Ga at the Ge position in ordered Mg₂IrGe₀.₅Si₀.₅ in No. 187 (1 in every 4 substituted) was studied in DFT (r2SCAN), where its lattice parameter a equals 4.220 Å, its c lattice constant equals 8.802 Å, its mean dopant-site bond length (CN = 3) equals 2.473 Å and its relative variation of the volume per atom equals 0.163 %.
Y₂AgNi₃Ge₄ in No. 21 was studied in DFT (r2SCAN), where its lattice parameter a equals 5.793 Å, its unit-cell edge length b equals 5.828 Å and its c lattice constant equals 9.850 Å.
Within DFT (r2SCAN), Sr₂ZnNBi in No. 11 is found to have a lattice parameter a of 7.185 Å, a unit-cell edge length b of 4.248 Å and a c lattice constant of 8.957 Å.
Within r²SCAN+D3(BJ), As₂OS₂ in No. 1 is found to have a lattice parameter a of 4.377 Å, a unit-cell edge length b of 5.484 Å and a c lattice constant of 8.744 Å.
In at the Sc position in NiAs-type ScTe (1 in every 18 substituted) was studied in DFT (r2SCAN), where its lattice parameter a equals 4.226 Å, its c lattice constant equals 6.797 Å, its mean dopant-site bond length (CN = 6) equals 3.112 Å and its relative variation of the volume per atom equals 1.892 %.
Sc substituting for Au in TiAu2 in I4/mmm (1 in 18) was studied in DFT (r2SCAN), where its lattice parameter a equals 3.437 Å, its c lattice constant equals 8.695 Å, its mean dopant-site bond length (CN = 10) equals 2.870 Å and its relative variation of the volume per atom equals 1.439 %.
NiBi in Cmcm was studied in DFT (r2SCAN), where its lattice parameter a equals 3.729 Å, its unit-cell edge length b equals 10.01 Å, its c lattice constant equals 4.003 Å, its crystallographic density D_x equals 11.90 g/cm³, its avg. NN distance r_NN equals 2.661 Å and its minimum atomic pair distance r_min equals 2.515 Å.
A (111) slab of Fr₂PtI₆ (slab thickness of about 13 Å, surface indexed in the ordered cell) was studied in DFT-PBEsol, where its lattice parameter a equals 8.045 Å, its avg. NN distance r_NN equals 2.963 Å and its out-of-plane distance between the outermost atoms equals 9.663 Å.
Ti₂TaP in No. 63 was studied in DFT (r2SCAN), where its lattice parameter a equals 3.405 Å, its unit-cell edge length b equals 9.404 Å, its c lattice constant equals 7.713 Å, its crystallographic density D_x equals 8.275 g/cm³, its avg. NN distance r_NN equals 2.518 Å and its average distance from Ta to its 15 nearest neighbors equals 2.997 Å.
Cr at the Mo position in NbMoGe₄ in No. 12 (1 in every 6 substituted) was studied in DFT (r2SCAN), where its lattice parameter a equals 8.985 Å, its unit-cell edge length b equals 3.338 Å, its c lattice constant equals 6.700 Å, its mean dopant-site bond length (CN = 10) equals 2.698 Å and its relative variation of the volume per atom equals -0.617 %.
WV₃SeTe₇ in No. 8 was studied in r²SCAN+rVV10, where its lattice parameter a equals 6.174 Å, its unit-cell edge length b equals 3.564 Å and its c lattice constant equals 27.60 Å.
ordered Mg₀.₃₇₅Cd₀.₂₅Zn₀.₃₇₅S in No. 6 was studied in DFT (r2SCAN), where its lattice parameter a equals 6.875 Å, its unit-cell edge length b equals 3.966 Å and its c lattice constant equals 13.00 Å.
Cr₂O₃ in No. 71 was studied in DFT (r2SCAN) (remark: not the ground state), where its lattice parameter a equals 2.913 Å, its unit-cell edge length b equals 3.907 Å, its c lattice constant equals 9.109 Å, its crystallographic density D_x equals 4.868 g/cm³, its avg. NN distance r_NN equals 1.985 Å and its minimum atomic pair distance r_min equals 1.974 Å. Experimentally, Cr2O3 (R-3c) has a density of 5.2 g/cm³ (theoretical full density).
Within DFT (r2SCAN), La at the Ba position in Ba₂ThAg₂Se₅ in No. 12 (1 in every 6 substituted) is found to have a lattice parameter a of 14.31 Å, a unit-cell edge length b of 4.360 Å, a c lattice constant of 10.35 Å, a mean dopant-site bond length (CN = 7) of 3.191 Å and a relative variation of the volume per atom of -2.507 %.
Within DFT (r2SCAN), Ag at the Pd position (site 1 of 3) in ordered LaPd₂Ge₁.₅Si₀.₅ in No. 115 (1 in every 16 substituted) is found to have a lattice parameter a of 4.361 Å, a c lattice constant of 10.13 Å, a mean dopant-site bond length (CN = 4) of 2.633 Å and a relative variation of the volume per atom of 0.455 %.
Mn₅B₃ in No. 69 was studied in DFT (r2SCAN), where its lattice parameter a equals 7.598 Å, its unit-cell edge length b equals 7.598 Å and its c lattice constant equals 10.11 Å.
Within DFT (r2SCAN), Ca₂AlGeAs in No. 2 is found to have a lattice parameter a of 4.265 Å, a unit-cell edge length b of 6.613 Å and a c lattice constant of 8.734 Å.
SrCu4Ga4 in I4/m was studied in DFT (r2SCAN), where its lattice parameter a equals 8.385 Å, its c lattice constant equals 4.503 Å, its crystallographic density D_x equals 6.510 g/cm³, its avg. NN distance r_NN equals 2.470 Å and its minimum atomic pair distance r_min equals 2.378 Å.
Ta4Al3 in P6/mmm was studied in DFT (r2SCAN), where its lattice parameter a equals 5.112 Å and its c lattice constant equals 5.118 Å.
Within DFT (r2SCAN), Cl at the Te position in Ge₇S₂Se₄Te in No. 160 (1 in every 4 substituted) is found to have a lattice parameter a of 3.884 Å, a c lattice constant of 75.84 Å, a mean dopant-site bond length (CN = 6) of 3.139 Å and a relative variation of the volume per atom of 0.263 %.
Sn at the Zr position (site 4 of 4) in Zr₅Te₆ in No. 164 (1 in every 15 substituted) was studied in DFT (r2SCAN), where its lattice parameter a equals 11.89 Å, its c lattice constant equals 7.156 Å, its mean dopant-site bond length (CN = 11) equals 3.357 Å and its relative variation of the volume per atom equals 1.366 %.
Within DFT (r2SCAN), CaTaPd₆ in No. 123 is found to have a lattice parameter a of 3.999 Å and a c lattice constant of 8.044 Å.
Within DFT (r2SCAN), Sb substituting for Ge in BaMg2Zn2Ge2 in R-3m (1 in 8) is found to have a lattice parameter a of 4.535 Å, a c lattice constant of 26.28 Å, a mean dopant-site bond length (CN = 7) of 2.968 Å and a relative variation of the volume per atom of 2.267 %.
Na at the Nb position in L12 NbRh₃ (with 12.5% sodium) was studied in DFT (r2SCAN), where its lattice parameter a equals 3.868 Å, its mean dopant-site bond length (CN = 12) equals 2.778 Å and its relative variation of the volume per atom equals 0.121 %.
Within DFT-PBEsol, Co at the Pd position (site 3 of 4) in Zr₂Pd₉Ag in No. 123 (1 in every 18 substituted) is found to have a lattice parameter a of 3.948 Å, a c lattice constant of 11.80 Å, a mean dopant-site bond length (CN = 12) of 2.757 Å and a relative variation of the volume per atom of -0.917 %.
Within DFT (r2SCAN), Sc at the Mg position in layered hexagonal MgMoN₂ (with 12.5% scandium) is found to have a lattice parameter a of 2.931 Å, a c lattice constant of 10.51 Å, a mean dopant-site bond length (CN = 6) of 2.169 Å and a relative variation of the volume per atom of 1.330 %.
Os at the Fe position in CsCl-type FeSi (with 3.12% osmium) was studied in DFT (r2SCAN), where its lattice parameter a equals 2.735 Å, its mean dopant-site bond length (CN = 8) equals 2.435 Å and its relative variation of the volume per atom equals 0.941 %.
Within DFT (r2SCAN), In at the Hg position in Ag₂HgSiS₄ in No. 31 (1 in every 4 substituted) is found to have a lattice parameter a of 7.823 Å, a unit-cell edge length b of 6.983 Å, a c lattice constant of 6.624 Å, a mean dopant-site bond length (CN = 4) of 2.647 Å and a relative variation of the volume per atom of 1.058 %.
Within DFT-PBEsol, NaPrO₂ in No. 141 is found to have a lattice parameter a of 4.706 Å, a c lattice constant of 10.72 Å, a crystallographic density D_x of 5.480 g/cm³, an avg. NN distance r_NN of 2.362 Å and a minimum atomic pair distance r_min of 2.357 Å. Experimentally, it has a = 4.762, c = 10.961 Å (α-LiFeO2 type).
NiAuAgIn₂ in No. 156 was studied in DFT-PBEsol, where its lattice parameter a equals 4.419 Å and its c lattice constant equals 5.492 Å.
Within DFT (r2SCAN), AuCu3 in I4/mmm is found to have a lattice parameter a of 3.739 Å and a c lattice constant of 7.464 Å.
Within DFT (r2SCAN), Co at the Ni position in RhNiSi₂ in No. 99 (with 12.5% cobalt) is found to have a lattice parameter a of 3.169 Å, a c lattice constant of 4.928 Å, a mean dopant-site bond length (CN = 10) of 2.554 Å and a relative variation of the volume per atom of -0.164 %.